{"compound": "Be₃WN₄", "space_group": "P4̄3m", "system": "H interstitial defect", "method": "the study of a defect in HSE06 (with r²SCAN+rVV10's lattice and size correction)", "HSE06 donor ionisation energy of interstitial hydrogen (level below EC) [eV]": 0.92, "acceptor transition level of the defect above the valence band maximum (HSE06) [eV]": 3.57, "HSE06 depth of the defect's deepest level from the nearer band edge [eV]": 0.92, "HSE06 formation energy of H_i⁺ at the VBM (H₂ gas reference) [eV]": -1.00}
{"compound": "YGaF₆", "space_group": "R3̄", "system": "H interstitial defect", "method": "the study of a defect in HSE06 (on r²SCAN+rVV10's structures)", "HSE06 donor ionisation energy of interstitial hydrogen (level below EC) [eV]": 2.88, "acceptor transition level of the defect above the valence band maximum (HSE06) [eV]": 6.43, "HSE06 depth of the defect's deepest level from the nearer band edge [eV]": 2.88}